Simulation summary

Al1 B2 Ru5 V2 (space group P4/mbm)
functional: r²SCAN
net moment: 0.00 μB/atom

C12H8CuN4O2 (space group P2_1)
functional: r2SCAN+rVV10
net moment: 0.04 μB/atom

Co2 Ni6 Ti1 (space group C2/m)
functional: r²SCAN
net moment: 0.71 μB/atom

Sc6Hf3Zr (space group P21/m)
functional: r²SCAN
net moment: 0.00 μB/atom

Bi3 Ir1 O7 (space group P-1)
functional: r²SCAN
net moment: 0.00 μB/atom

Fe1 Pt12 Zn3 (space group P4/mmm)
functional: r²SCAN
net moment: 0.00 μB/atom

Ir1 Pd4 Ti5 (space group P4/mmm)
functional: r²SCAN
net moment: 0.00 μB/atom

Mn3Pd7Cu2 (space group Fmmm)
functional: r²SCAN
net moment: 0.00 μB/atom